Calculated properties

Cs₃AsSe₄(011) (Pnma), Se-terminated, with Cs beneath by r2SCAN+rVV10 → surface energy 0.26 J m-2
Ca₅Ag₄Zn(110) (P4/mmm), Ca₅Ag₄Zn-terminated, with Ca₅Ag₄Zn beneath by DFT-r2SCAN → surface energy 0.67 J m-2
Hf₃TaC₄(011̄2) (R3̄m), terminated by a half-occupied layer of C, with a half-occupied layer of Hf, a half-occupied layer of C and HfTa beneath by DFT-r2SCAN → surface energy 3.38 J m-2
Hf₂Nb₂C₃(201̄) (C2/m), Hf-terminated, with C beneath by DFT-r2SCAN → surface energy 3.02 J m-2
Sr₂Cu₂O₅(110) (Pbam), O-terminated, with Cu beneath by DFT-r2SCAN → surface energy 1.21 J m-2
HfTi₂C₂(011̄2) (R3̄m), Ti-terminated, with C beneath by DFT-r2SCAN → surface energy 2.44 J m-2
YPd2Sb (Fm-3m), (110) surface, ending in YPd2Sb over YPd2Sb by DFT-r2SCAN → surface energy 0.95 J m-2
VF₃(100) (C2/c), terminated by a half-occupied layer of F, with F and V beneath by r2SCAN+U → surface energy 0.73 J m-2